Calculations on Ag on Zn's site next to interstitial Li in wurtzite ZnO [P63mc] (charge +1, spin 1/2, about Cs symmetry, nucleus: Zn with 4 O at 1.95 to 1.99 Å, 2.97 Å from the atom with the most spin, mean of 2 alike) with DD-PBE0 on HSE06 geometries (remark: the isotropic part lacks core polarization) yield a ⁶⁷Zn Fermi contact parameter a of -6.70 MHz and an axial hyperfine parameter b(⁶⁷Zn) (where A∥ = a + 2b) of -0.84 MHz.
With harmonic transition-state theory on rev-vdW-DF2, we obtain for BH3* + I* → BH2* + HI* on Mo(110) (6.2 I/nm² precoverage) (1.12 nm² surface supercell) (remark: this method missed its lab check on clean surfaces' barriers; the barrier may be too high, as the path starts above the reactants' lowest state) a log₁₀(k1/s⁻¹), forward step, per site with θ = 1 for each adsorbed reactant, T = 200 °C of -7.1, a log₁₀(k1/s⁻¹), forward step, per site with θ = 1 for each adsorbed reactant, T = 300 °C of -3.3, a log₁₀(k1/s⁻¹), forward step, per site with θ = 1 for each adsorbed reactant, T = 400 °C of -0.7 and a log10 of the reverse rate constant in s⁻¹ at 300 °C, per site at unit coverages of 10.5.
Calculations on a N-for-S substitution (N_S) in sphalerite (ZnS) (overall spin moment 1 μB when the defect charge is 0, 0 μB when it is -1) with r2SCAN + one-dimensional multiphonon theory with HSE06 coupling (remark: one vibration describes it poorly; one charge would lose its carrier to a band; other routes probably dominate; such values missed their lab check badly, and real capture can be far faster) yield an electron-capture cross section of the 0 charge state at room temperature, direct multiphonon process of 7.3e-24 cm².
With r2SCAN molecular dynamics, we obtain for one impact of a neutral 25 eV Ar atom on fluorinated (-111) facet of m-HfO2 carrying 18.3 F per nm² (at 30° polar incidence onto a 0 K slab, trajectory passing 1.02 Å from F 1.2 Å over the top and 1.97 Å from F 1.0 Å over the top, depths measured from the host's highest atom, positive downward, negative above) (remark: the total energy wasn't well conserved; one trajectory, not a mean) a rise in potential energy 186.3 fs into the simulation of 9.86 eV and a rise in potential energy 437.8 fs into the simulation of 6.84 eV.